Rb₄Zn₆Ga₄SnSb₁₂ (#217) by r²SCAN => theoretical band gap 1.0 eV
Mg4Te3S (P3m1) by HSE06 => theoretical band gap 2.7 eV
dysprosium tungsten oxide (Dy₆WO₁₂) (#148) by r²SCAN (remark: 4f levels left out) => theoretical band gap 3.4 eV
As₂SeS₂ (#62) by r2SCAN+rVV10 => theoretical band gap 2.1 eV [lab value: As2SeS2 (amorphous): optical gap 1.79 eV (298 K, photon energy where absorption coefficient is about 8 cm-1, optical transmission)]
gold indium telluride (AuIn₃Te₅) (#21) by HSE06 => theoretical band gap 0.6 eV
TaO₂Br (#63) by DD-RSH-CAM with spin-orbit coupling => theoretical band gap 4.0 eV
sodium actinium oxide (NaAcO₂) (#14) by HSE06 => theoretical band gap 4.7 eV
strontium bromide (SrBr₂) (#85) by HSE06 => theoretical band gap 5.5 eV